[r²SCAN] O vacancy near the interface of orthorhombic Hf0.5Zr0.5O2(100) on amorphous Al2O3, 0.1 Å into the orthorhombic Hf0.5Zr0.5O2 from interface 2, at a site bonded to 1 Al + 1 Hf + 1 Zr (remark: one site in one model; the same calculation in HSE06 missed its lab check): (+2/0) charge transition level above the VBM of orthorhombic Hf0.5Zr0.5O2 = 3.50 eV
[TASK] substitutional Si on the Hf site near the interface of orthorhombic Hf0.5Zr0.5O2(100) on amorphous SiO2, 6.3 Å into orthorhombic Hf0.5Zr0.5O2 from interface 1, site bonded to 7 O (remark: one site in one model; a metastable level in HSE06; involves a charge at which the stack's own anions bond to each other; the same calculation in HSE06 missed its lab check): (+2/+1) charge transition level above the VBM of orthorhombic Hf0.5Zr0.5O2 = 0.25 eV